DFT results

Q: What does DFT (r2SCAN) give for the (101) surface of Zr4CoCu (P4/mcc)?
A: The surface energy per unit area is 1.8 J m-2.

Task: estimate the r2SCAN+rVV10 result for the (01-1) surface of NaTi5Te10 (P-1) (another cut).
Answer: surface energy per unit area 0.2 J m-2

Q: What does DFT (r2SCAN) give for the (10-14) surface of MgZr(BO3)2 (R-3)?
A: The surface energy per unit area is 1.0 J m-2.

Q: What does DFT (r2SCAN) give for a (201)-oriented surface of cubic Ti₆PtBi (Pm3̄)?
A: The surface energy per unit area is 1.8 J m-2.

Task: estimate the DFT (r2SCAN) result for the (010) surface of La3Sn4 (Cmcm).
Answer: surface energy per unit area 0.7 J m-2

Q: What does r2SCAN+rVV10 give for a (001)-oriented surface of monoclinic Ca₂AgZn₃ (Cm)?
A: The surface energy per unit area is 0.8 J m-2.

Q: What does DFT (r2SCAN) give for the (101) surface of perovskite CaZrS3 (Pnma)?
A: The surface energy per unit area is 0.7 J m-2.

Task: estimate the DFT (r2SCAN) result for a (110)-oriented surface of monoclinic Sn₇RuW₈O₃₂ (C2).
Answer: surface energy per unit area 0.4 J m-2

Task: estimate the DFT (r2SCAN) result for a (001)-oriented surface of tetragonal CoAl₅ (I4/mcm) (no spin).
Answer: surface energy per unit area 1.5 J m-2

Q: What does DFT (r2SCAN) give for a (101̄1)-oriented surface of trigonal LaZn₂PN₄ (P3₁21) (remark: may be polar)?
A: The surface energy per unit area is 1.8 J m-2.

Q: What does DFT (r2SCAN) give for a (331)-oriented surface of L21 Co₂ZrAl?
A: The surface energy per unit area is 2.4 J m-2.

Task: estimate the DFT (r2SCAN) result for the (100) surface of rock-salt ScP (Fm-3m).
Answer: surface energy per unit area 0.8 J m-2

Task: estimate the DFT (r2SCAN) result for the (10-13) surface of Ni2Ga (P63/mmc) (no spin).
Answer: surface energy per unit area 1.9 J m-2

Task: estimate the DFT (r2SCAN) result for a (001)-oriented surface of tetragonal Hf₂Be₂In (P4/mbm).
Answer: surface energy per unit area 2.3 J m-2

Task: estimate the DFT (r2SCAN) result for a (111)-oriented surface of orthorhombic ordered Ta₀.₅Nb₀.₅O₂ (Cmmm).
Answer: surface energy per unit area 0.9 J m-2

Task: estimate the r2SCAN+rVV10 result for a (100)-oriented surface of cubic Mo₇SeF₄₈ (Im3̄m).
Answer: surface energy per unit area 0.0 J m-2